First-principles data

amorphous InGaZnO4, O atom (bonded to 1 Ga and 3 Zn; to 1 Ga and 2 Zn without the defect; 3.81 Å from the defect) at an O vacancy (charge 0; the missing O was bonded to 1 In, 1 Ga and 2 Zn; nearest metals Ga at 1.7 Å, Zn at 1.8 Å, Zn at 2.3 Å, In at 2.4 Å and Zn at 3.2 Å) | r²SCAN (remark: not checked against measurements; a learned potential made the glass; with the core hole its sign may differ) | initial-state chemical shift of the O 1s binding energy from its mean in the defect-free film: 0.12 eV | initial-state O 1s core-level binding energy shift relative to the same atom in the defect-free structure: 0.40 eV